- SrZrPt2Zn2 (P-3m1): PBEsol B_0 86 GPa
- ScGa2AlN4 (P-42m): PET-OMat-S (machine-learned potential) formation energy -0.96 eV atom⁻¹
- calcium pyrotantalate (Fd-3m): r2SCAN min. optical phonon freq. at Γ (imag. as negative) 52.94 cm-1, mean electronic dielectric constant ε_∞ 4.481, orientationally averaged refractive index in the long-wavelength limit 2.117, birefringence (n_e − n_o) 0.000
- CaFe2Si2 (I4/mmm), +2% uniaxial strain along [100], other dimensions held: HSE06 (remark: doubtful) energy difference ΔE with respect to the unstrained lattice 2.454 meV per atom, uniaxial stress (tension positive) 2.248 GPa
- Hf2TiN2 (R-3m): LDA (remark: doubtful: it includes the strain energy of another functional's geometry) formation energy -1.75 eV atom⁻¹
- MnIn (P6/mmm): PET-OMat-S (machine-learned potential) (remark: without LO-TO splitting) highest phonon wavenumber at q = 0 (without LO–TO splitting) 210 cm-1
- CdHg2Zn2Se5 (R3m): HISS+SOC theoretical energy gap 0.96 eV
- VIrPb (F-43m): r2SCAN density 12.80 g cm⁻³, average nearest-neighbor distance 2.667 Å, lattice parameter a 6.160 Å, mean Pb-site bond distance (CN = 4) 2.667 Å
- Pt8B3C (P4/mmm): OFR2 V/N 12.9 Å^3/atom
- V3C2N (Immm), (001) in-plane biaxial strain of +0.5%: rVV10 near-Fermi-level density of states (DOS, window half-width ≈ 0.2 eV) 0.647 states/eV per atom
- AlTi5 (P-6m2), P = 10 GPa: LAK near-Fermi-level density of states (DOS, window half-width ≈ 0.2 eV) 0.734 states/eV per atom
- BeAg2I2Br2 (Fmm2): PET-OMAD-S (machine-learned potential) V/N 30.6 Å^3/atom
- TaPt8 (I4/mmm), +0.8% strain applied along the [100] axis: PBEsol min. optical phonon freq. at Γ (imag. as negative) 88.07 cm-1
- Ga2AlBN4 (P3m1): HSE06 theoretical lowest direct band-gap energy E_dir 4.280 eV, directional harmonic mean hole mass ⟨1/m_h*⟩⁻¹ 0.619 m_0, G_VRH 74.16 GPa, E_Hill 200.5 GPa, elastic tensor component C11 307.4 GPa, elastic tensor component C12 217.2 GPa
- CaCu4In (F-43m): rev-vdW-DF2 (remark: doubtful: it includes the strain energy of another functional's geometry) formation energy -0.19 eV atom⁻¹
- Ga7P6Sb (R3m): PBEsol V/N 21.2 Å^3/atom